DFT results

trigonal RaFeAtO6 (P312) by r2SCAN+U => electron effective mass 0.74 m_e
K2MgCrF6 (I4/mmm) by r2SCAN+U => electron effective mass 4.40 m_e
monoclinic K3Pb2USe6 (C2/m) by r2SCAN+rVV10 => electron effective mass 14.00 m_e
monoclinic Tl2NpGeSe4 (P2/m) by r2SCAN+rVV10 => electron effective mass 5.90 m_e
orthorhombic RbKCdH4 (Cmcm) by DFT-r2SCAN => electron effective mass 0.56 m_e
monoclinic SrPbCdO2Br2 (Cm) by DFT-r2SCAN => electron effective mass 0.94 m_e
rhombohedral Na3Ta3WN8 (R-3m) by DFT-r2SCAN => electron effective mass 0.81 m_e
rhombohedral Cs3Rb3ZnF8 (R-3m) by DFT-r2SCAN => electron effective mass 0.62 m_e